{"formula": "(100)-oriented orthorhombic Cu2GeS2Te surface", "sg": "Imm2", "case": "7.8 Å thick film", "xc": "HSE06", "electron affinity [eV]": 4.44}
{"formula": "hexagonal Ti6InSb2", "sg": "P-62m", "xc": "MACE-MPA-0 (machine-learned potential)", "elastic constant C11 [GPa]": 136.8, "elastic constant C12 [GPa]": 143.1, "elastic constant C13 [GPa]": 104.7, "elastic constant C33 [GPa]": 107.7, "elastic constant C44 [GPa]": 60.04}
{"formula": "rhombohedral IrCo7", "sg": "R-3m", "xc": "PBEsol", "lattice constant a [Å]": 2.528, "lattice constant c [Å]": 48.16, "density [g/cm³]": 11.30, "mean distance to the nearest neighbour [Å]": 2.450, "shortest distance between two atoms [Å]": 2.433}
{"formula": "(100)-oriented tetragonal UCuPO surface", "sg": "P4/nmm", "case": "3.7 Å thick film", "xc": "HSE06", "ionization energy [eV]": 4.20}
{"formula": "Y2NiIn", "sg": "P4/mmm", "xc": "HSE06", "remark": "doubtful: it includes the strain energy of another functional's geometry", "energy of formation [eV/atom]": -0.50}
{"formula": "FrCrSe2", "case": "thin (11-20)-oriented layer, ≈8-Å-thick layer with the outermost Fr substituted by Cs, indices in the ordered crystal's lattice basis", "xc": "r2SCAN", "largest spin moment on one atom [μB]": 3.272}
{"formula": "trigonal Pt5SSe5Te4", "sg": "P3m1", "xc": "r2SCAN+rVV10", "density of states within about 0.4 eV of the Fermi level [states/eV per atom]": 0.301}
{"formula": "tetragonal Pd4Zn2SnGe", "sg": "P4/mmm", "case": "cadmium-for-zinc substitution (Cd_Zn) (8-fold site), site fraction 1/8", "xc": "r2SCAN", "lattice constant a [Å]": 4.403, "lattice constant c [Å]": 6.388, "mean distance from the doped site to its 8 nearest neighbours [Å]": 2.749, "change in volume per atom [%]": 1.368}
{"formula": "tetragonal germanium ditelluride (GeTe2)", "sg": "I-42d", "case": "(110) surface, 12.3 Å thick film", "xc": "r2SCAN", "remark": "doubtful: it includes the strain energy of another functional's geometry", "surface energy [J/m2]": 0.45}
{"formula": "HfFe4Pd", "sg": "F-43m", "case": "neutral Hf vacancy, 24-atom cell, from the pure elements", "xc": "r2SCAN+rVV10", "remark": "doubtful: it includes the strain energy of another functional's geometry", "defect formation energy [eV]": 4.36}
{"formula": "cubic TiIrZnGa", "sg": "F-43m", "xc": "PBEsol", "mean electron mass [m_e]": 1.66}
{"formula": "(11-20)-oriented hexagonal CsScS2 surface", "sg": "P6_3/mmc", "case": "7.7 Å thick film", "xc": "HISS", "electron affinity [eV]": 1.34}
{"formula": "La2YAlO6", "sg": "P21/c", "xc": "r2SCAN", "energy of formation [eV/atom]": -3.69}
{"formula": "monoclinic BaTi2AlO6", "sg": "Cm", "case": "neutral titanium vacancy (V_Ti) (6-fold site), cell size N_atoms = 30", "xc": "PBEsol", "density of states within about 0.4 eV of the Fermi level [states/eV per atom]": 0.051, "spin polarisation near the Fermi level [%]": -35.76, "net spin moment of the cell [μB]": 1}
{"formula": "CsHg", "sg": "P-1", "xc": "optPBE-vdW", "density of states within about 0.4 eV of the Fermi level [states/eV per atom]": 0.725}
{"formula": "tetragonal Pb2FeNbO6", "sg": "I4/mmm", "case": "thallium-for-lead substitution (Tl_Pb), site fraction 1/6", "xc": "PBEsol", "remark": "not the ground state", "density of states within about 0.4 eV of the Fermi level [states/eV per atom]": 0.246, "spin polarisation near the Fermi level [%]": -15.80, "largest spin moment on one atom [μB]": 3.789}
{"formula": "orthorhombic SrMgPd", "sg": "Pnma", "xc": "r2SCAN", "lattice constant a [Å]": 7.597, "lattice constant b [Å]": 4.500, "lattice constant c [Å]": 8.754, "density [g/cm³]": 4.847, "mean distance to the nearest neighbour [Å]": 2.905, "shortest distance between two atoms [Å]": 2.750}
{"formula": "(010)-oriented monoclinic BaCuSbSe3 surface", "sg": "P2_1/m", "case": "6.2 Å thick film", "xc": "PBEsol", "electron affinity [eV]": 3.39}
{"formula": "cubic MoMnFeAl", "sg": "F-43m", "case": "cadmium-for-manganese substitution (Cd_Mn), site fraction 1/8", "xc": "HSE06", "density of states within about 0.4 eV of the Fermi level [states/eV per atom]": 0.154}
{"formula": "orthorhombic aluminium tetraoxycarbide (Al4CO4)", "sg": "Cmc2_1", "xc": "HSE12", "calculated widest gap near the Fermi level [eV]": 5.594, "calculated gap between filled and empty levels [eV]": 5.594}
{"formula": "orthorhombic LaTa3O9", "sg": "Pnma", "case": "neutral oxygen vacancy (V_O) (site 4 of 6), vs. pure elements, 52 atoms/cell", "xc": "r2SCAN+rVV10", "remark": "doubtful: it includes the strain energy of another functional's geometry", "defect formation energy [eV]": 5.79}
{"formula": "trigonal Ta3Cr8Ga", "sg": "P3m1", "case": "iron-for-chromium substitution (Fe_Cr) (site 2 of 4), site fraction 1/24", "xc": "r2SCAN", "density of states within about 0.4 eV of the Fermi level [states/eV per atom]": 0.734}
{"formula": "trigonal mercury polonide (HgPo)", "sg": "P3_121", "case": "(10-10) surface, 13.3 Å thick film", "xc": "TASK", "electron affinity [eV]": 3.86}
{"formula": "monoclinic sodium metathioantimonite (NaSbS2)", "sg": "C2/m", "xc": "LAK", "median energy of the optical transitions [eV]": 4.340}